Computed values

| compound | space group | case | theory | remark | result |
|---|---|---|---|---|---|
| hexagonal CaCuSb | No. 194 | Nd_{Ca} center | r²SCAN with HSE06 band edges | 4f levels left out | transition level above valence band (+1/0) 0.12 eV; transition level below conduction band (+1/0) 0.18 eV |
| Ca2MgO3 | P-3m1 | Co on Mg's site | r²SCAN with HSE06 band edges | - | transition level above valence band (+2/+1) 0.77 eV; transition level below conduction band (+2/+1) 4.96 eV; transition level above valence band (+1/0) 1.63 eV; transition level below conduction band (+1/0) 4.10 eV; transition level above valence band (0/-1) 3.90 eV; transition level below conduction band (0/-1) 1.83 eV |
| orthorhombic Ca₂PdO₄ | No. 55 | vanadium-on-Pd substitution | HSE06 hybrid DFT | - | transition level above valence band (+1/0) 1.14 eV; transition level below conduction band (+1/0) 1.30 eV |
| scheelite CaWO₄ | - | N_{O} center | r²SCAN with HSE06 band edges | - | transition level above valence band (+3/+2) 0.83 eV; transition level below conduction band (+3/+2) 4.86 eV; transition level above valence band (+2/+1) 1.52 eV; transition level below conduction band (+2/+1) 4.16 eV; transition level above valence band (+1/0) 1.72 eV; transition level below conduction band (+1/0) 3.96 eV |
| monoclinic AlNbO₄ | - | F_{O} center, Wyck. 4i, x/a = 0.14, y/b = 0, z/c = 0.03 | r²SCAN with HSE06 band edges | - | transition level above valence band (+1/0) 4.01 eV; transition level below conduction band (+1/0) 1.11 eV |
| hexagonal BaZn(BO₃)F | No. 174 | K_{Ba} center | r²SCAN with HSE06 band edges | further charges may be stable | transition level above valence band (0/-1) 1.20 eV; transition level below conduction band (0/-1) 4.28 eV |
| quartz-type GeO₂ | - | Hf_{Ge}-Al_{Ge} complex | r2SCAN meta-GGA | - | transition level above valence band (0/-1) 0.99 eV |
| 4H-SiC | - | Oᵢ-As_{Si} complex | r2SCAN meta-GGA | - | transition level above valence band (+1/-1) 1.69 eV |
| wurtzite GaN | No. 186 | P_{N}-As_{N} complex | HSE06 hybrid DFT | - | transition level above valence band (+2/+1) 0.98 eV; transition level below conduction band (+2/+1) 2.22 eV; transition level above valence band (+1/0) 1.04 eV; transition level below conduction band (+1/0) 2.15 eV |
| Ba2Bi2O7 | Imma | Bi on Ba's site, site 4a at 0 0 0 | DD-RSH-CAM | further charges may be stable | transition level above valence band (+1/0) 2.29 eV; transition level below conduction band (+1/0) 0.01 eV |
| monoclinic HfO₂ | - | Sr_{Hf}-C_{O} complex | PBE0 | C_O–Sr_Hf(+4) may not be converged | transition level above valence band (+4/+2) 2.78 eV |
| rhombohedral InF₃ | No. 167 | Cuᵢ center | HSE06 hybrid DFT | further charges may be stable | transition level above valence band (+3/+2) 0.08 eV; transition level below conduction band (+3/+2) 6.38 eV; transition level above valence band (+2/+1) 3.75 eV; transition level below conduction band (+2/+1) 2.70 eV |
| monoclinic SrLaMgTaO₆ | No. 7 | V_{Mg} center | r²SCAN with HSE06 band edges | - | transition level above valence band (-1/-2) 1.29 eV; transition level below conduction band (-1/-2) 4.51 eV |
| ZB GaAs | - | Te_{As}-As_{Ga} complex | HSE06 hybrid DFT | at or just beyond a band edge in HSE06 | transition level above valence band (+2/+1) 0.01 eV; transition level below conduction band (+2/+1) 1.34 eV |
| Ca2(Se2O5)(SeO3) | P-1 | O vacancy, site 2i at 0.25 0.07 0.96 | DD-RSH-CAM | further charges may be stable | transition level above valence band (+2/+1) 2.14 eV; transition level below conduction band (+2/+1) 4.56 eV; transition level above valence band (+1/0) 3.15 eV; transition level below conduction band (+1/0) 3.55 eV |
| tetragonal ZnSnSb₂ | No. 122 | O_{Sb} center | r²SCAN+rVV10 with HSE06 band edges | - | transition level above valence band (0/-1) 0.02 eV; transition level below conduction band (0/-1) 0.56 eV |